Calculated properties

When Cd1 Te3 Zn2 (space group P3m1, trigonal) is calculated with r2SCAN meta-GGA, the lattice constant a is 4.418 Å and the lattice constant c is 21.81 Å. When an As_Al center in elpasolite-type Rb2NaAlF6 (1 in 4) is calculated with HSE06 hybrid DFT (remark: doubtful: it includes the strain energy of another functional's geometry), the substitution energy is 7.51 eV. When LaNiCu2 (space group P63/mmc) is calculated with PET-OMat-S (machine-learned potential), the bulk modulus is 83 GPa. When Cu3 Li1 Se4 Zr1 (space group P-43m, cubic) is calculated with DFT (PBEsol), the formation energy is -0.70 eV/atom.